Calculations on a Ga atom (bonded to 5 O; to 4 O without the defect; 3.38 Å from the defect) at an O vacancy holding two H (charge 0; as two H on metals; the missing O was bonded to 3 Ga; nearest metals Ga at 1.7 Å, Ga at 1.9 Å, Ga at 2.1 Å, Zn at 2.9 Å and Ga at 3.0 Å) in amorphous Ga-Zn-O with Ga:Zn = 5:1 with LAK on r²SCAN geometries (remark: such values missed their lab check; a learned potential made the glass) yield a ⁷¹Ga quadrupolar coupling constant C_Q of 12.8 MHz.